| Crystal | Symmetry | Case | Method | Remark | Result |
|---|---|---|---|---|---|
| monoclinic hafnium oxide | - | Li–In defect pair (Li_{i}–In_{Hf}), charge +1, spin 1/2, about C1 symmetry, nucleus: In with 7 O at 2.11 to 2.46 Å and 1 Li at 2.36 Å, part of the defect, 4.44 Å from the atom with the most spin | r²SCAN on HSE06 geometries | - | quadrupole coupling eQVzz/h of ¹¹⁵In 167 MHz; net spin on the atom (in its Voronoi cell) 0.003 electrons |
| gallium oxide | C2/m | cleavage along the (010) plane, β-gallia lattice (β = 104°, b the shortest and a the longest axis), cut across a 1.52 Å interlayer gap, both sides terminated with Ga and O together | r²SCAN+rVV10 on r²SCAN geometries | not checked against measurements | rigid work of separation (both faces together, unrelaxed) 5.42 J/m²; peak traction (in rigid separation, estimated at r2SCAN's peak opening) 40.8 GPa |
| molybdenum phosphide | P-6m2 | B_{i} migration, B at the maximum of the energy profile for [001] diffusion, with 3 Mo and 3 P as neighbors | DFT (r2SCAN) | - | Bader charge of B -0.22 e; Bader volume of B 7.2 Å³ |
| diniobium nitride | P-31m | Ti_{i} migration | HSE06 on r²SCAN geometries | not checked against measurements | migration barrier (in all three dimensions) 0.83 eV |
| (110) CuCl | - | reaction CuI* → Cu vacancy + CuI(g) at a top Cu atom (originally bonded to 3 Cl), surface unit cell of 1.60 nm² | RPBE//r²SCAN+rVV10 | not checked against measurements; the whole slab distorted, so it may not be the real surface | desorption energy of the etch product 1.63 eV |
| bare tetragonal SrTiO3(001), SrO-ended | - | ordered monolayer of the alcohol C18H38O (R-OH → RO* + H*, R = octadecyl, H* on a surface anion), 3.3 molecules per nm², 1 per cell | BEEF-vdW on rev-vdW-DF2 geometries | not checked against measurements | reaction energy per molecule (from the uncoated surface and the gas, negative if favourable) -2.28 eV |
| iridium monosilicide | Pnma | MnP structure with b < a < c, sheared on the (101) plane in the [010] direction, remaining stresses relaxed to zero | DFT (r2SCAN) | past the first instability in r2SCAN | true shear stress (at 17.5% shear strain) 11.3 GPa; true shear stress (at 21% shear strain) 11.0 GPa |
| an extra Au atom in fluorosilicate glass (SiOF) with 7% F | - | charge +2, Fermi level at mid-gap, mean over cells' lowest sites | DFT (r2SCAN) | not checked against measurements; the glass is a bond-switching model | solution energy (against bulk Au) 7.27 eV; solution energy (against a free Au atom) 3.85 eV |
| reaction Al(C2H5)2(EtCp)* → Al(C2H5)(EtCp)* + C2H5* on Al/Ru-terminated RuAl(110) | - | - | harmonic transition-state theory on r²SCAN+rVV10//rev-vdW-DF2 | the same calculation in rev-vdW-DF2 missed its lab check on barriers; an adsorbate's ring lies on the surface, and has nearly left its metal; the slab's lower magnetic state isn't used | log10 of the forward rate constant in s⁻¹ (200 °C) 10.7; log10 of the forward rate constant in s⁻¹ (300 °C) 11.2; log10 of the forward rate constant in s⁻¹ (400 °C) 11.6; log10 of the backward rate constant in s⁻¹ (300 °C, per site at unit coverages) 8.2 |
| sphalerite-type ZnS(110) with one H2S for each top-layer Zn, one third of them dissociated into SH and H | - | surface Zn atom (bonded to 3 S, and to O of the adsorbate; 2.2 Å below the adsorbate-free surface's top heavy atom) beside reacted O3 (split into HO2 (with H from the slab, on S) and HOS (with SH from the slab, on Zn)), at a coverage of 0.82/nm² | r²SCAN ΔSCF on r²SCAN+rVV10 geometries | its lab check passed, but had no case like this; the surface is metastable, as it has a lower form; other products may be lower | core-level Zn 2p3/2 binding-energy shift (relative to the substrate's own line) 0.38 eV; initial-state part of the Zn 2p3/2 shift (relative to the substrate's own line) 0.09 eV; final-state (screening) part of the Zn 2p3/2 shift (relative to the substrate's own line) 0.29 eV |
| splitting of GeH(SiH3)2-SiH3 (model cluster for SiGe) at its Ge–Si bond by the OH⁻ anion together with the N(CH3)4⁺ cation in aqueous medium | - | extra explicit H2O: 3, etchant: 1 mol/L, preassociated, pathway: direct, no adduct | ωB97M-V/SMD//B3LYP-D4 | this method missed its lab check | electronic energy of the reactant complex relative to the separated reactants -29.9 kJ/mol; electronic energy of the first transition state relative to the separated reactants (Ge-O forms, Ge-Si breaks and H transfer) 58.1 kJ/mol; electronic energy of the intermediate relative to the separated reactants (with the bond broken and a new group on the center) 46.2 kJ/mol; electronic energy of the second transition state relative to the separated reactants (H transfer) 69.5 kJ/mol; electronic energy of the product complex relative to the separated reactants -19.5 kJ/mol |
| atomic S on the Si/Ti-terminated Ti5Si3(0001) surface | - | 2.1 S atoms/nm², most stable site | rev-vdW-DF2 | this method missed its lab check on pure metals | adsorption energy (S taken from gaseous H2S minus H2, negative if exothermic) -3.19 eV |
| amorphous phase of In-Ga-Zn-O with 3:2:1 cation stoichiometry | - | O atom (neighbours Ga at 1.83 Å (which has 3 O), Ga at 1.88 Å (4 O), Zn at 2.01 Å (4 O); 1.74 Å from the defect) at an O vacancy (charge 0; the missing O was bonded to 1 In, 1 Ga and 1 Zn; nearest metals Zn at 2.1 Å, In at 2.3 Å, Ga at 2.5 Å, Ga at 2.6 Å and Zn at 3.2 Å) | HSE06 on r²SCAN geometries | such values missed their lab check; a learned potential made the glass | quadrupole coupling C_Q of ¹⁷O 4.69 MHz; field-gradient asymmetry η 0.38 |
| AlH2(dmap)* → AlH2* + dmap* on the Al-terminated Ni2Al3(10-11) surface | - | dmap: 1-dimethylamino-2-propoxide | rev-vdW-DF2 | the surface itself rearranges; the barrier may be too low, as DFT didn't follow the whole path; DFT didn't follow the whole path | Al-O distance in the transition state (breaking bond) 2.51 Å; magnitude of the transition state's imaginary frequency (rigid slab) 77 cm-1; net Bader charge on the adsorbate in the transition state -0.99 e; zero-point correction to the forward barrier -0.07 eV |
| (100) LiF | - | ligand transfer F* + HCOOH → HCOO* + HF, which hands HCOO to a top Li atom (originally bonded to 5 F), surface unit cell of 1.18 nm² | ωB97M-V//r²SCAN+rVV10 | not checked against measurements | adsorption energy before reaction (negative if bound) -0.58 eV |
| hydroxylated (0001) surface of α-Al2O3 at a bridging OH coverage of 15.3 nm⁻² | - | band of the O-H stretch of weakly hydrogen-bonded OH bonded to two Al and Hf (2 modes per cell) at the reacting site before the step O-H* + (O)2HfCl2* → (O)3HfCl* + HCl (earlier: HfCl4 binds at O-H and loses Cl as HCl, then the grafted group loses Cl as HCl to another O-H), 1.4 nm² supercell | rev-vdW-DF2 | such values missed their lab check in r2SCAN+rVV10 | harmonic wavenumber (intensity-weighted mean) 3525 cm-1 |
| amorphous Ga-Zn oxide (Ga:Zn = 1:2) | - | O atom (bonded to 1 Ga and 3 Zn; 3.66 Å from the defect) at an O vacancy with one H 3.9 Å away (charge -1; as H on metal; the missing O was bonded to 4 Zn; the metals nearest to the vacant site are Zn at 1.6 Å, Zn at 1.8 Å, Zn at 1.9 Å, Zn at 2.1 Å and Zn at 2.9 Å) | DFT (r2SCAN) | not checked against measurements; a learned potential made the glass; it may ionize in a larger cell; metals trap two of the electrons, and in HSE06 such forms are almost never as stable as charge +1; without the cell's charged background, about 0.2 eV higher per unit of positive charge; with the core hole its sign may differ | initial-state O 1s binding-energy shift (relative to its element's mean in the defect-free film) 0.37 eV; initial-state O 1s binding-energy shift (relative to the same atom without the defect) -0.09 eV |
| aqueous In–As oxidation reaction between H2O2 and the In(OH)2(H2O)–AsH2 molecular cluster model of InAs | - | reactants plus 6 explicit H2O, etchant conc. 1 M, multistep oxidative route | PBE0-D3(BJ)/SMD//B3LYP-D4 | this method missed its lab check; includes the metal's uptake of water; the metal may hold too few waters | Gibbs energy of the reactant complex relative to the separated reactants (25 °C) -28.9 kJ/mol; Gibbs energy of the first transition state relative to the separated reactants (In-O forms and 2 H transfers, 25 °C) 12.7 kJ/mol; Gibbs energy of the intermediate relative to the separated reactants (with the bond whole and a new group other than water on the metal, 25 °C) -16.3 kJ/mol; Gibbs energy of the second transition state relative to the separated reactants (As-O forms, In-As breaks, O-O breaks and H transfer, 25 °C) 86.0 kJ/mol; Gibbs energy of the product complex relative to the separated reactants (25 °C) -270.5 kJ/mol |
| clean (100)-oriented TiN surface | - | Cl atom (bonded to Ti of the surface) of reacted SiMeCl3 (split into CH3Cl2Si (on Ti) and Cl (on Ti)), at a coverage of 0.86/nm² | PBEsol ΔSCF on r²SCAN+rVV10 geometries | not checked against measurements; other products may be lower | core-level Cl 2p3/2 binding-energy shift (relative to Cl bonded to Si in gaseous SiMeCl3, after adding the adsorbate-free surface's work function) -5.33 eV |
| β-Si3N4 | P63/m | C on N's site next to C on Si's site, in its lowest form at each charge | DFT (r2SCAN) | not checked against measurements | relaxation volume (charge -3, Fermi level at the valence band top) 5.2 Å³; relaxation volume (charge -3, Fermi level at the conduction band bottom) -1.7 Å³; slope of the formation energy with tensile biaxial strain in the (001) plane (charge -3, Fermi level at the valence band top) -81 meV/%; slope of the formation energy with tensile strain under uniaxial stress along [100] (charge -3, Fermi level at the valence band top, minimum over orientations) -105 meV/%; slope of the formation energy with tensile strain under uniaxial stress along [100] (charge -3, Fermi level at the valence band top, maximum over orientations) 67 meV/% |
| ScAl | Pm-3m | free-standing 1.26 nm diameter [111] nanowire, 38 atoms per repeat, as Al19Sc19 | DFT (r2SCAN) | not checked against measurements; partly reconstructed from the ideal cut; magnetic here, unlike the bulk, perhaps spuriously | excess energy over the bulk crystal (0 K) 0.525 eV/atom; excess energy per nominal surface area (0 K) 1.38 J/m² |
| amorphous oxide of In and Ga in the atomic ratio 3:1 | - | O atom (bonded to 3 In and 1 Ga; 2.94 Å from the defect) at an O vacancy holding one H (charge +1; as H on metal; the missing O was bonded to 4 In; nearest metals In at 2.0 Å, In at 2.2 Å, In at 2.4 Å, In at 2.6 Å and In at 3.3 Å) | LAK on r²SCAN geometries | such values missed their lab check; a learned potential made the glass | quadrupole coupling C_Q of ¹⁷O -0.66 MHz |
| monoclinic zirconia | P2_1/c | substitutional Au on the Zr site (AuZr), net magnetization 1 μB (q = 0), 0 μB (q = -1) | DFT (r2SCAN) | one charge is never the lowest (negative U) | mass-weighted displacement ΔQ between the charge states (0/-1) 2.56 amu^½ Å; largest displacement of an atom between the charge states (0/-1) 0.24 Å |
| aluminum nitride | F-43m | cleavage along the (111) plane, cleavage between adjacent Al and N planes spaced 1.89 Å apart | r²SCAN+rVV10 on r²SCAN geometries | not checked against measurements | peak traction (in rigid separation, estimated at r2SCAN's peak opening) 56.6 GPa |